Simulation summary

CrMoP2 (P63/mmc, #194) by r2SCAN -> magnetization M 0.00 Bohr magnetons per atom
Co8Pt (I4/mmm) by r2SCAN -> magnetization M 1.72 Bohr magnetons per atom
ScCuPb (P63mc) by r2SCAN -> magnetization M 0.00 Bohr magnetons per atom
Ge2Te3 (P1) by r2SCAN -> magnetization M 0.00 Bohr magnetons per atom
Ho2CF2 (P-3m1, #164) by r²SCAN+rVV10 (remark: 4f moments left out) -> magnetization M 0.00 Bohr magnetons per atom
HfVIr (Cmcm) by r2SCAN (remark: the magnetic order is undecided) -> magnetization M 0.00 Bohr magnetons per atom
Sn2GaTa5 (I4/mcm, #140) by r2SCAN -> magnetization M 0.00 Bohr magnetons per atom
In2Au5Pd5 (C2/m, #12) by r2SCAN -> magnetization M 0.00 Bohr magnetons per atom
Au2Mg9Ca (I41/amd, #141) by r2SCAN -> magnetization M 0.00 Bohr magnetons per atom
OsTaSi (P-62m, #189) by r2SCAN -> magnetization M 0.00 Bohr magnetons per atom
ordered PbGe0.875Si0.125F6 (P-1, #2) by PBE0 -> magnetization M 0.00 Bohr magnetons per atom
Tm2Ir2Cu (Immm) by r2SCAN (remark: 4f moments left out) -> magnetization M 0.00 Bohr magnetons per atom
Mg3Ga2O6 (Pmc21) by r2SCAN -> magnetization M 0.00 Bohr magnetons per atom
Ti3InO (Cmcm) by r2SCAN -> magnetization M 0.00 Bohr magnetons per atom
In3CuSb2Te2 (P-4m2, #115) by r²SCAN+rVV10 -> magnetization M 0.00 Bohr magnetons per atom
Be2ZnS3 (Cmc21, #36) by r2SCAN -> magnetization M 0.00 Bohr magnetons per atom
CaAu12 (I4/mmm) by r2SCAN -> magnetization M 0.00 Bohr magnetons per atom
Ga17Nb36GeC18 (P-6m2, #187) by r2SCAN -> magnetization M 0.00 Bohr magnetons per atom
Ba7Zn8HfC8O24F16 (P1, #1) by r2SCAN -> magnetization M 0.00 Bohr magnetons per atom
CrScGe2 (Pbam, #55) by r2SCAN -> magnetization M 0.00 Bohr magnetons per atom
PdSrF4 (I4/mcm, #140) by r²SCAN+rVV10 -> magnetization M 0.00 Bohr magnetons per atom
double perovskite WFeCa2O6 (P21/c, #14) by r²SCAN+U -> magnetization M 0.00 Bohr magnetons per atom
CrNdO4 (I41/amd, #141) by r²SCAN+U (remark: 4f moments left out) -> magnetization M 0.00 Bohr magnetons per atom
HfLaSbO6 (P312, #149) by r²SCAN+rVV10 -> magnetization M 0.00 Bohr magnetons per atom
Nb12Bi3LuO36 (Cm, #8) by r²SCANh -> magnetization M 0.00 Bohr magnetons per atom
InAgCa2 (Pmma, #51) by r2SCAN -> magnetization M 0.00 Bohr magnetons per atom
Zr3Mg4 (I4/mmm, #139) by r²SCAN+rVV10 (remark: the magnetic order is undecided) -> magnetization M 0.14 Bohr magnetons per atom
AsTeS5 (P1) by r²SCAN+rVV10 -> magnetization M 0.00 Bohr magnetons per atom
BeZn3Se4 (P-43m, #215) by r2SCAN -> magnetization M 0.00 Bohr magnetons per atom
Sc2Th (Cmcm, #63) by r2SCAN -> magnetization M 0.00 Bohr magnetons per atom
Nb5C2 (C2/c, #15) by r2SCAN -> magnetization M 0.00 Bohr magnetons per atom
Zr2CO (R-3m) by r2SCAN -> magnetization M 0.00 Bohr magnetons per atom